Crystal; Symmetry; System; Theory; Result
orthorhombic MnGaAl3; Imma; -0.75% isotropic strain within the (001) plane; PET-OMat-S (machine-learned potential); "E_strained − E_unstrained 1.192 meV/atom; mean in-plane stress σ∥ (positive = tensile) -1.656 GPa"
hexagonal Co3Cu; P-6m2; +1.6% isotropic strain within the (0001) plane; PET-OMat-S (machine-learned potential); average volume per atom 11.3 Å³/atom